Computed values

barium hafnium sulfide (#63); HISS; calculated smallest valence-to-conduction band gap at the same k-point 1.580 eV